Calculations on tetragonal Sr₁₀Ca₂Ga₄Al₁₀O₃₂Te (I4̄) with DFT-r2SCAN yield a net magnetization of 0.00 μ_B/atom.

With DFT-PBEsol, we obtain for tetragonal Na₂RuRhGa₄ (P4/mmm) a ΔEf of -0.24 eV/atom.

Calculations on a H interstitial defect in tetragonal ditin(II) oxide sulfate (P4̄2₁c) with r2SCAN, against HSE06's band edges yield a defect donor level below the conduction band edge of 2.14 eV, a deepest defect level measured from the nearest band edge of 2.14 eV, an EA − EV of 2.45 eV and a formation energy of H_i⁺ at the VBM of -0.73 eV.

Calculations on orthorhombic BaSrSiO₄(210) (Pnma) with DFT-r2SCAN yield a surface energy per unit area of 0.83 J m⁻².

Calculations on cubic VMnFeSi(100) (F4̄3m) (no spin) with DFT-r2SCAN yield a surface energy per unit area of 3.92 J m⁻².

With r2SCAN+rVV10, we obtain for Ac2TeSe (I41/amd) a volume per atom of 34.2 Å3/atom.

With DFT-r2SCAN, we obtain for rhombohedral LiMgNiZn₃(101̄1) (R3m) (remark: on the NiZn2 side of (10−11), nearest to Ni) a kinetic barrier to dissociative adsorption of H₂ gas with the r2SCAN meta-GGA of 0.04 eV.

Calculations on monoclinic Y₂MoO₆ with r2SCAN+U yield a mass density of 5.36 g/cm3 and an E_compound − E_competing phases of -47 meV atom⁻¹.

Calculations on rhombohedral Pd₃Al₄Ge(101̄4) (R3m) with DFT-r2SCAN yield a surface energy per unit area of 1.24 J m⁻².

With DFT-r2SCAN, we obtain for orthorhombic Ba₂Y₂O₅ (Pbam) a volume per atom of 18.0 Å3/atom.

Calculations on tetragonal Li₃₁GdPO₈Cl₁₅ (P4mm) with DFT-r2SCAN yield a ΔEf of -1.96 eV/atom.

Calculations on orthorhombic Cs₂HfO₃ (Cmcm) with r2SCAN+rVV10 yield a B0 of 35 GPa.

With DFT-r2SCAN, we obtain for tetragonal LaPd₆Ag (P4/mmm) a ΔEf of -0.41 eV/atom.

Calculations on orthorhombic RbKLiAlAs₂ (Pbcm) with HSE06+D3 yield a volume per atom of 23.8 Å3/atom.

With DD-r2SCANH with spin-orbit coupling, we obtain for CdP2H (P21/c) a calculated VBM–CBM gap of 1.77 eV.

Calculations on trigonal TlCu₂Te₂ (P3̄m1) with DFT-r2SCAN yield a net magnetization of 0.00 μ_B/atom.